DFT results

compound  space group  method  volume [Å³ per atom]
Zn3Be3S2Se4  Cm, no. 8  DFT (PBEsol)  18.5